compound; symmetry; case; method; remark; hole effective mass (harmonic mean over directions) [m_0]; observed
spinel CdIn2S4; -; -; GGA-PBEsol; -; 0.932; hole mass 0.3 m_e
SiSe2; No. 72; lattice parameters set to SiS2 values; RPBE; -; 1.065; -
lanthanum lutetium aluminum oxide (La2LuAl3O9); No. 65; at a pressure of 6 GPa; r²SCAN; -; 0.872; -
tin silicide (Sn3Si5); No. 15; -; LDA; -; 0.191; -
Li2SiO3; Cmc21; -; r²SCAN; -; 2.406; -
Hf3SiO8; Pmm2; -; BLYP; doubtful; 1.374; -
B2PN; -; two-dimensional structure, uniaxial strain of +1.6% parallel to the shortest primitive vector; LAK; -; 0.306; -
Cs2Tl2I3Cl3; No. 160; -; LDA; -; 0.655; -
ZrBr4; P2/c; +1.5% biaxial strain in the (001) plane; LDA; doubtful; 0.844; -
sodium lithium sulfide (NaLiS2); No. 156; P3m1 atomic arrangement with 75% mixed pairs; GGA-PBE; doubtful; 0.891; -
indium scandium oxide (In3ScO6); No. 146; -; mBJ; doubtful; 2.381; -
barium scandium zirconium oxide (BaSc2ZrO6); No. 14; -; GGA-PBE; -; 2.723; -